Calculated properties

formula  space group  functional  lowest q = 0 optical phonon frequency ν_opt (minus sign if imaginary) [cm-1]
AlTi3Zn2  #123  HSEsol  116.5
Rh3Ti2Y  #123  r2SCAN meta-GGA  70.63